DFT results

We ran DD-r2SCANH on AlBN2 in No. 156 and found that its calculated smallest direct gap is 7.272 eV.
We ran r2SCAN0 on ScInCaSe3 in Cmcm and found that its calculated band gap is 2.58 eV.
We ran r2SCAN+D3(BJ) on Zr2S3Se in No. 6 and found that its mean distance from the Zr site to its 6 nearest neighbours is 2.616 Å.
When InGaAl2Sb2As2 in No. 8 is calculated with r2SCAN+D3(BJ)-ATM, the mean electron effective mass is 0.16 m_e.
We ran PET-MAD-S 1.6 (machine-learned potential) on In2Al2PBi3 in No. 156 (fixed In2Al2PSb3 cell) (remark: without LO-TO splitting) and found that its highest zone-center phonon frequency is 435 cm-1.
We ran DFT-PBEsol on CsNa2Bi in No. 59 (at 1.5 GPa) and found that its volume is 31.1 Å³/atom.
When Au2Pt in Immm (on the lattice of Rh2Pt) is calculated with DFT-PBEsol (remark: without LO-TO splitting), the highest zone-center phonon frequency is 205 cm-1.
When LaBiO2Se in No. 11 is calculated with MACE-MPA-0 (machine-learned potential), the formation energy is -2.14 eV/atom.
We ran HSE06+D3(BJ) on HgP2 in P63/mmc (at 4 GPa) and found that its lowest optical phonon at the zone centre (negative if imaginary) is 22.88 cm⁻¹.
We ran DFT-r2SCAN on nickel stannate in No. 161 (remark: not the ground state; without LO-TO splitting) and found that its highest zone-center phonon frequency is 690 cm-1.
When Ti2Rh2Co3Ni in No. 69 (uniaxial [001] strain of +2.4%) is calculated with DFT-r2SCAN (remark: without LO-TO splitting), the highest zone-center phonon frequency is 285 cm-1.
When Lu3H3I2ClBr3 in No. 8 is calculated with r2SCAN+D3(BJ), the volume is 22.4 Å³/atom.
We ran DFT-PBEsol on MgTa2Zr in P4mm and found that its formation energy is 0.19 eV/atom.
When LaHfP2 in No. 166 is calculated with mBEEF, the density of states within about 0.2 eV of the Fermi level is 0.356 states/eV per atom and the mean Fermi velocity is 6.576 10⁵ m/s.
When GaAlN2 in No. 123 (uniaxial [100] strain of +3%) is calculated with DFT-PBEsol (remark: without LO-TO splitting), the highest zone-center phonon frequency is 661 cm-1.
When AlSc2In in No. 47 is calculated with DFT-r2SCAN (remark: doubtful), the phonon-limited resistivity at 300 K is 26.4 μΩ cm.
When Sc4Se3SCl4 in No. 42 (-1% equibiaxial strain in (001)) is calculated with rVV10, the lowest optical phonon at the zone centre (negative if imaginary) is 79.20 cm⁻¹.
When ScZrZn6 in No. 187 is calculated with DFT-HSE06 (remark: doubtful: it includes the strain energy of another functional's geometry), the formation energy is -0.29 eV/atom.
When In2Al2PAs3 in No. 160 (shear strain of +2.25% between the [1-100] and [11-20] directions) is calculated with TASK, the calculated band gap is 1.86 eV.
When LuAlBr6 in No. 5 is calculated with GAM, the hole mass (harmonic mean over directions) is 1.415 m_e.
When InAl3GaPAs4 in No. 8 is calculated with DFT-HSE06, the mean distance from Al to its 4 nearest neighbours is 2.447 Å and the mean distance from Ga to its 4 nearest neighbours is 2.461 Å.
We ran DFT-PBEsol on Nb3Pd2 in No. 139 (remark: without LO-TO splitting) and found that its highest zone-center phonon frequency is 238 cm-1.
When Mg3S2Se in No. 71 is calculated with DFT (LDA), the formation energy is -1.41 eV/atom.
We ran CHGNet 0.3.0+D3(BJ) (machine-learned potential) on niobium nitride in No. 109 (-2.4% equibiaxial strain in (001)) and found that its energy relative to the unstrained cell is 20.71 meV/atom and its mean in-plane stress, positive in tension is -12.45 GPa.